Computed values

| Formula | System | Method | Remark | Result |
|---|---|---|---|---|
| Si(100)-(2×1), with one H on each dimer atom | etch step Cl2(g) → Cl (on a further Si and a further Si) + Cl (on a further Si), with the surface's Si-Si parted (the first reaction of Cl2 near the Si-Si back bond of (*Si)SiCl3; once the site has reacted with 2 HCl), 1.18 nm² cell | HSE06-D3(BJ)//r2SCAN+rVV10 | not checked against measurements | initial-state adsorption energy E_ads (negative values indicate binding) -0.28 eV; reaction energy relative to the separated reactants -0.67 eV |
| amorphous SiO2 surface with 4.1 fluorine atoms per square nanometer | etch step (*O)SiF3 + FNO(g) → *ONO + SiF4(g) (FNO breaking the last Si-O back bond; once the site has reacted with 1 HF), initial coordination shell of the reacting Si: 3 F at 1.56, 1.57 and 1.57 Å plus 1 O at 1.61 Å, scissile bond 1.61 Å, supercell area 1.45 nm² | r2SCAN+rVV10 | not checked against measurements; one patch of a glass that a learned potential made; one site of one small amorphous model; the surface is metastable, as it has a lower form | binding energy of the reactant to the surface (negative if bound) -0.23 eV; overall reaction energy (isolated reactants to isolated products) -0.08 eV; energy of reaction for the most favourable site examined, with reactants and products at infinite separation -0.17 eV; adsorbed product complex energy with respect to the isolated reactants -0.38 eV; desorption energy of the gas-phase product 0.29 eV |